crystal, symmetry, theory, remark, E_f [eV per atom]
TaNbCTe2, #12, LDA, doubtful: it includes the strain energy of another functional's geometry, -0.53
BeZnGe2As4, #121, PBEsol, -, -0.13
BaYSe2F, #123, PBEsol, -, -2.55
CaPbTi2O6, #25, LAK, doubtful: it includes the strain energy of another functional's geometry, -3.06
Cd5SSe2Te2, #160, r2SCAN, -, -0.54
MgBiSbF8, #8, LDA, -, -2.73
Lu2PdZnO6, #148, r²SCAN+rVV10, -, -2.40
TiGaAl, #187, r2SCAN, -, -0.36
Al3BSb3As, #38, PBEsol, -, 0.02
SrCd2Si2, #139, MACE-MPA-0 (machine-learned potential), -, -0.22
AgNCO, #63, PBEsol+D3(BJ), doubtful: it includes the strain energy of another functional's geometry, 0.41
BeCd3S2Te2, #8, PBEsol, -, -0.48
anti-Ruddlesden-Popper Sr4Sb2O, I4/mmm, HSE06, -, -1.70
CaAuZn2Ge, I4mm, optB88-vdW, -, -0.50
TaPt6Al, #123, HSE06, -, -0.89
TaMoCSe2, #156, LDA, -, -0.62
Mo4CuAl3, P3m1, SevenNet-l3i5 (machine-learned potential), -, 0.06
WV3C4, #187, PBEsol, -, -0.16
Mg2Zn5S7, #160, vdW-DF-cx, doubtful: it includes the strain energy of another functional's geometry, -1.05
GePb8C, #160, LDA, doubtful: it includes the strain energy of another functional's geometry, 0.70
Ti2GeO, #160, N12, -, -1.45
ordered Sn0.125Ge0.125Si0.75, #146, PBEsol, -, 0.15
TiTaSb, #139, MS2, doubtful: it includes the strain energy of another functional's geometry, -0.38
MgLa2Ga3, P4/mmm, PET-OMat-S (machine-learned potential), -, -0.44